An O atom (bonded to 2 In and 1 Ga; to 2 In and 2 Ga without the defect; 3.84 Å from the defect) at interstitial H (charge -1; as a hydroxyl; nearest metals Ga at 2.4 Å, Ga at 2.4 Å, Zn at 2.5 Å, In at 3.1 Å and In at 3.2 Å) in a-InGaZnO4 cooled at a rate of 3 × 10¹² K/s was studied in HSE06 on r2SCAN geometries (remark: such values missed their lab check; a learned potential made the glass; metals trap two of the electrons, and in HSE06 such forms are almost never as stable as charge +1; includes a lasting rearrangement of the glass), where its quadrupole coupling C_Q of ¹⁷O equals -4.62 MHz.